First-principles data

PBEsol predicts that NbCo5 (F-43m) has a DOS within ~0.4 eV of EF of 1.406 states/eV per atom, a spin polarization near EF of -59.07 % and a maximum spin magnetic moment on a single atom of 1.567 Bohr magnetons.
HSE12s predicts that a (001) film of Mg3PtPd (about 9 Å thick ({110} on the underlying tetragonal axes), with Ag for the outermost Mg) has a workfunction of 4.45 eV.
r²SCAN gives the neutral V_S defect (site 1 of 3) in Zn6S5Se (C222) (24-atom cell, from the pure elements) an E_f of 4.13 eV.
PBEsol predicts that the (110) surface of Zr2Ta2Rh (I4/mmm) (4.7 Å film) has a workfunction of 4.16 eV.
PET-OMat-S (machine-learned potential) gives ScAg8 (I4/mmm) a ΔHf of -0.08 eV/atom.
PBEsol gives CrIrAl2 (Fm-3m) an elastic stiffness c12 of 150.0 GPa, an elastic stiffness c44 of 124.3 GPa, a maximum spin magnetic moment on a single atom of 2.624 Bohr magnetons, a Hill-averaged Poisson ratio of 0.292, a polycrystalline longitudinal elastic wave velocity vl of 5.789 km/s and a S-wave velocity of the polycrystalline material of 3.138 km/s.
r²SCAN predicts that a free-standing 2D crystal of ZnB2C8N8 has an E_vac − E_VBM of 10.09 eV.
PBEsol gives a (10-11) film of AuAg4 (about 10 Å thick ({733} on the underlying cubic axes), with In for the outermost Ag) a DOS within ~0.2 eV of EF of 0.331 states/eV per atom.
r²SCAN gives Au6CuAl2 (Fmmm) a cell length a of 4.170 angstrom, a lattice constant b of 11.17 angstrom and a lattice parameter c of 12.49 angstrom.
HSE06 predicts that the Te_Nb defect in tetragonal YNbO4 (I4_1/a) (25% Te) has a total spin magnetic moment of the cell of 1 Bohr magnetons.
HSE06 gives Al3BNP3 (P1) a calculated band gap of 0.97 eV.
LDA gives the Y3Ru2Au(110) surface (P4/mmm) (7.2 Å film) a DOS within ~0.2 eV of EF of 1.097 states/eV per atom.